Calculated properties

monoclinic Ag2Sc2S3Se [C2, monoclinic] (+2% biaxial strain in the (001) plane) was studied in DFT-LDA, where its calculated direct band gap equals 1.952 eV.
Hf3WC4 [Pm-3m] was studied in GGA-PBEsol, where its average volume per atom equals 11.6 Å3/atom.
Within OFR2, cubic BaY2O4 [Fd-3m, cubic] (+1.5% biaxial strain in the (110) plane) is found to have a calculated direct band gap of 3.703 eV.
orthorhombic YWO4 [Cmmm, orthorhombic] was studied in MACE-MPA-0 (machine-learned potential) (remark: without LO-TO splitting), where its top zone-centre optical mode equals 772 1/cm.
tetragonal ScCoFeGe2 [I-4m2, tetragonal] (-0.75% biaxial strain in the (001) plane) was studied in GGA-PBEsol, where its electronic DOS in a window of about ±0.2 eV centered on the Fermi energy equals 0.666 states/eV per atom, its elastic strain energy equals 1.332 meV per atom and its mean in-plane stress σ∥ (positive = tensile) equals -1.728 GPa.
tetragonal Ba2CuN2 [I4/mmm, tetragonal] was studied in HSE (remark: doubtful: it includes the strain energy of another functional's geometry), where its formation energy per atom equals -0.20 eV/atom.
Within WC, ScAgO2 [P63/mmc] (at 4 GPa) is found to have a calculated direct band gap of 2.668 eV.
rhombohedral MgZnSe2 [R3m, rhombohedral] was studied in SevenNet-l3i5 (machine-learned potential), where its formation energy per atom equals -0.97 eV/atom.
Within DD-r²SCANH, hexagonal CsPbCO3F [P-6m2, hexagonal] is found to have a calculated direct band gap of 6.481 eV.
Within r²SCAN, rhombohedral SnZrCl6 [R-3, rhombohedral] is found to have an average volume per atom of 28.0 Å3/atom.
orthorhombic TaVPt6 [Cmmm, orthorhombic] (+1.6% biaxial strain in the (001) plane) was studied in PET-OMat-S (machine-learned potential), where its elastic strain energy equals 10.62 meV per atom and its mean in-plane stress σ∥ (positive = tensile) equals 6.748 GPa.
Within HSEsol, tetragonal TiPt4Al3 [I4/mmm, tetragonal] is found to have an average volume per atom of 14.5 Å3/atom.
Within r²SCAN, tetragonal GaAl2P3 [I-4m2, tetragonal] (at 2 GPa) is found to have a frequency of the lowest Γ-point optical mode (negative values denote imaginary frequencies) of 102.7 1/cm, a mean phonon thermal conductivity κph at a temperature of 300 K of 49.73 W/m-K, a κph(300 K) perpendicular to the c axis of 55.74 W/m-K and an isotopically pure lattice thermal conductivity κ_pure at 300 K, averaged over x, y and z of 50.94 W/m-K.
tetragonal Sc7AlN8 [P4/mmm, tetragonal] was studied in GGA-PBEsol, where its isotropic shear modulus μ (Hill approximation) equals 166.3 GPa, its VRH-averaged elastic modulus E equals 396.3 GPa, its elastic stiffness constant C11 equals 437.7 GPa, its elastic stiffness constant C12 equals 86.62 GPa, its elastic stiffness constant C13 equals 114.1 GPa and its elastic stiffness constant C33 equals 423.5 GPa.
K4SeSO6 [P3m1] (-3% biaxial strain in the (0001) plane) was studied in r²SCAN, where its out-of-plane strain normal to (0001) equals 3.363 %.
alpha-Ti3AlC2 was studied in GGA-PBEsol, where its average volume per atom equals 12.4 Å3/atom.
orthorhombic Sc4NS3 [Cmmm, orthorhombic] (on the lattice of Sc4BS3) was studied in TM, where its electronic DOS in a window of about ±0.2 eV centered on the Fermi energy equals 0.399 states/eV per atom.
monoclinic Zr4CN3 [P2/m, monoclinic] was studied in MACE-MPA-0 (machine-learned potential) (remark: without LO-TO splitting), where its top zone-centre optical mode equals 627 1/cm.
Within r²SCAN, tetragonal Mg2CdZnO4 [P-4m2, tetragonal] (at 6 GPa) is found to have a ΔV/V of -4.208 %.
RbScTe2 [P63/mmc] (-0.8% biaxial strain in the (0001) plane) was studied in HSE, where its calculated direct band gap equals 2.222 eV.
Within r²SCAN0, rhombohedral ZnAlPSe [R3m, rhombohedral] is found to have a calculated VBM–CBM gap of 3.84 eV.
Within r²SCAN, Mn2P [P4/nmm] (remark: not the ground state; doubtful) is found to have a frequency of the lowest Γ-point optical mode (negative values denote imaginary frequencies) of 97.01 1/cm.
orthorhombic Cu2SiS2Te [Imm2, orthorhombic] (at 12 GPa) was studied in HSE, where its lattice parameter a equals 3.757 Å, its lattice constant b equals 10.81 Å, its lattice parameter c equals 5.328 Å, its crystallographic density Dx equals 5.324 g/cc and its average nearest-neighbor distance equals 2.183 Å.
tetragonal Pb5S2Se3 [I4/mmm, tetragonal] was studied in HSE, where its average volume per atom equals 28.3 Å3/atom.